Calculations on orthorhombic Cu1 Ge1 N1 O1 (Pmc21) with HSE yield a cell length a of 3.072 Å, a unit cell dimension b of 6.709 Å, a c lattice constant of 5.235 Å, a crystallographic density D_x of 5.114 g/cm³, a mean nearest-neighbour (NN) spacing of 1.805 Å and a minimum atomic pair distance r_min of 1.747 Å.
With r2SCAN+rVV10, we obtain for Cu_Cd (site 1 of 3) in trigonal Cd3 Mg2 S6 Zn1 (P3m1) (1 of 12 replaced) (remark: doubtful: the moment doesn't fit the electron count, so bands are partly filled on this k-mesh) a calculated largest eigenvalue gap in the neighborhood of the Fermi level of 1.757 eV and a calculated HOMO-LUMO gap of 0.000 eV.